- trigonal CrO8RbSe2 (No. 147): DFT (r2SCAN) ΔE to next VB (same spin) 0.18 eV